First-principles data

With r²SCAN+rVV10, we obtain for RbLi11TaSb3S16 in P21 a shear modulus of 11 GPa and a Young's modulus of 29 GPa.
With r2SCAN, we obtain for LaInS3 in Pnma an electronic permittivity by r2SCAN of 7.38.
Calculations on Na2CuS2O8 in P-1, triclinic with r²SCAN+U+rVV10 yield a shear modulus of 18 GPa and a Young's modulus of 46 GPa.
Calculations on Sr3PtBi2 in Pnma with r²SCAN+rVV10 yield an energy of formation of -1.02 eV per atom.